Computed values

PBEsol gives anatase-phase TiO2 in which silicon replaces 1 of the titanium atoms in 8 formula units ((101)-oriented film under -2% biaxial strain, space group Cm) (remark: not checked against measurements) a strain energy with respect to the stress-free structure of 21.9 meV per formula unit and an average in-plane stress σ_avg (> 0 for tension) of -5.1 GPa.

LDA predicts that rutile TiO2 with 2 Ti replaced by Sc and 1 oxygen vacancy in a supercell of 8 formula units (0% biaxially strained (110) film, most stable arrangement identified, orthorhombic Imm2) (remark: not checked against measurements; for one orientation of the dopants) has a strain energy with respect to the stress-free structure of 0.0 meV per formula unit and an average in-plane stress σ_avg (> 0 for tension) of 0.0 GPa.

LDA gives rutile TiO2 with 1 Al_Ti and 1 H_i per 8-f.u. cell (epitaxial (110) film at a biaxial strain of -2%, most stable of the arrangements tested, P1 structure) (remark: not checked against measurements) a strain energy with respect to the stress-free structure of 42.2 meV per formula unit and an average in-plane stress σ_avg (> 0 for tension) of -11.7 GPa.

PBEsol gives the perovskite modification of CaHfO3 (coherently strained (111) film, biaxial ε∥ = +2%, P21/c symmetry) (remark: not checked against measurements) a strain energy with respect to the stress-free structure of 34.3 meV per formula unit and an average in-plane stress σ_avg (> 0 for tension) of 4.4 GPa.

LDA gives the perovskite modification of KNbO3 ((001) film at +3% biaxial strain, space group Amm2) (remark: not checked against measurements) a strain energy with respect to the stress-free structure of 70.5 meV per formula unit and an average in-plane stress σ_avg (> 0 for tension) of 5.7 GPa.

r2SCAN+rVV10 predicts that the perovskite modification of SrTiO3 ((001) film clamped to the lattice of SrNbO3, space group Ima2) (remark: not checked against measurements) has a strain energy with respect to the stress-free structure of 78.8 meV per formula unit, an average in-plane stress σ_avg (> 0 for tension) of 6.1 GPa and a biaxial strain ε (ε > 0 for tension) of 3.13 %.

PBEsol predicts that perovskite SrTiO3 with 1 La for Sr and 1 Al for Ti in 4 formula units (lowest arrangement found, (001) film at +3% biaxial strain, space group P1) (remark: not checked against measurements; for one orientation of the dopants) has a strain energy with respect to the stress-free structure of 99.3 meV per formula unit and an average in-plane stress σ_avg (> 0 for tension) of 7.7 GPa.

LDA gives the perovskite modification of PbTiO3 ((001) film at +3% biaxial strain, space group Amm2) (remark: not checked against measurements; functionals give different space groups) a strain energy with respect to the stress-free structure of 63.2 meV per formula unit and an average in-plane stress σ_avg (> 0 for tension) of 4.3 GPa.

LDA gives TiO2 in its rutile form ((100) film strained 25% of the way to the lattice of RuO2, space group Pnnm) (remark: not checked against measurements) a strain energy with respect to the stress-free structure of 6.9 meV per formula unit, an average in-plane stress σ_avg (> 0 for tension) of 2.5 GPa, an in-plane strain εa imposed through the basal lattice constant (tensile > 0) of -0.67 % and an in-plane misfit strain from the c lattice constant (tensile positive) of 1.35 %.

PBEsol gives anatase-phase TiO2 in which zirconium replaces 1 of the titanium atoms in 8 formula units ((101)-oriented film under -2% biaxial strain, space group Cm) (remark: not checked against measurements) a strain energy with respect to the stress-free structure of 21.6 meV per formula unit and an average in-plane stress σ_avg (> 0 for tension) of -4.7 GPa.

PBEsol predicts that the perovskite modification of SrZrO3 ((001) film, +1% biaxial epitaxial strain, Pnma) (remark: not checked against measurements) has a strain energy with respect to the stress-free structure of 12.7 meV per formula unit and an average in-plane stress σ_avg (> 0 for tension) of 2.9 GPa.

PBEsol gives rutile TiO2 with 2 Ti replaced by Al and 1 oxygen vacancy in a supercell of 16 formula units ((100) epilayer, 0% biaxial strain, most stable atomic arrangement identified, sp. gr. Cm) (remark: not checked against measurements; functionals give different space groups) a strain energy with respect to the stress-free structure of 0.0 meV per formula unit and an average in-plane stress σ_avg (> 0 for tension) of 0.0 GPa.

r2SCAN+rVV10 predicts that the 8-formula-unit SrTiO3 perovskite supercell with 4 Ba substituted for Sr (one quasi-random cell, (110) film at +2% biaxial strain, space group Cc) (remark: not checked against measurements; for one orientation of the dopants) has a strain energy with respect to the stress-free structure of 41.4 meV per formula unit and an average in-plane stress σ_avg (> 0 for tension) of 5.2 GPa.

LDA gives the perovskite modification of BaTiO3 ((111)-oriented film under +2% biaxial strain, space group Cm) (remark: not checked against measurements) a strain energy with respect to the stress-free structure of 49.0 meV per formula unit and an average in-plane stress σ_avg (> 0 for tension) of 6.0 GPa.

r2SCAN+rVV10 predicts that the perovskite modification of SrSnO3 (coherently strained (111) film, biaxial ε∥ = +2%, P21/c symmetry) (remark: not checked against measurements) has a strain energy with respect to the stress-free structure of 47.0 meV per formula unit and an average in-plane stress σ_avg (> 0 for tension) of 5.7 GPa.

r2SCAN+rVV10 gives rs-MgO (16-f.u. supercell, 4 Mg replaced with Be) (single SQS, (111) film under +1% biaxial strain, space group P1) (remark: not checked against measurements; for one orientation of the dopants) a strain energy with respect to the stress-free structure of 3.7 meV per formula unit and an average in-plane stress σ_avg (> 0 for tension) of 3.3 GPa.

r2SCAN+rVV10 predicts that Ruddlesden-Popper Ca3Hf2O7 ((001) film at 0% biaxial strain, space group Cmc21) (remark: not checked against measurements) has a strain energy with respect to the stress-free structure of 27.1 meV per formula unit and an average in-plane stress σ_avg (> 0 for tension) of -0.1 GPa.

PBEsol gives TiO2 in its rutile form ((110) film strained 25% of the way to the lattice of MoO2, space group Imma) (remark: not checked against measurements) a strain energy with respect to the stress-free structure of 9.9 meV per formula unit, an average in-plane stress σ_avg (> 0 for tension) of -1.2 GPa, an in-plane strain εa imposed through the basal lattice constant (tensile > 0) of 1.37 % and an in-plane misfit strain from the c lattice constant (tensile positive) of -1.41 %.

PBEsol gives the perovskite modification of SrTiO3 (coherently strained (110) film, biaxial ε∥ = 0%, R3c symmetry) (remark: not checked against measurements; its symmetry isn't settled) a strain energy with respect to the stress-free structure of 0.0 meV per formula unit and an average in-plane stress σ_avg (> 0 for tension) of -0.1 GPa.

PBEsol predicts that the perovskite modification of CaTiO3 ((110) film clamped to the lattice of SrRuO3, space group Pna21) (remark: not checked against measurements) has a strain energy with respect to the stress-free structure of 43.2 meV per formula unit, an average in-plane stress σ_avg (> 0 for tension) of 5.3 GPa and a biaxial strain ε (ε > 0 for tension) of 2.53 %.

r2SCAN+rVV10 gives the perovskite modification of CaTiO3 ((001)-oriented film under +1% biaxial strain, space group P1) (remark: not checked against measurements) a strain energy with respect to the stress-free structure of 13.5 meV per formula unit and an average in-plane stress σ_avg (> 0 for tension) of 3.3 GPa.

LDA predicts that rutile-type TiO2 with 1 Al on the Ti sublattice and 1 F on the O sublattice per 8-formula-unit cell ((110) epilayer, 0% biaxial strain, most stable atomic arrangement identified, sp. gr. Cm) (remark: not checked against measurements) has a strain energy with respect to the stress-free structure of 0.0 meV per formula unit and an average in-plane stress σ_avg (> 0 for tension) of 0.0 GPa.

LDA gives the perovskite modification of SrTiO3 ((001) film coherently strained to SrRuO3, space group P1) (remark: not checked against measurements; its symmetry isn't settled) a strain energy with respect to the stress-free structure of 1.5 meV per formula unit, an average in-plane stress σ_avg (> 0 for tension) of 0.5 GPa and a biaxial strain ε (ε > 0 for tension) of 0.28 %.

LDA predicts that TiO2 (structure type: anatase) (coherently strained (112) film, biaxial ε∥ = -2%, C2/c symmetry) (remark: not checked against measurements) has a strain energy with respect to the stress-free structure of 18.8 meV per formula unit and an average in-plane stress σ_avg (> 0 for tension) of -4.6 GPa.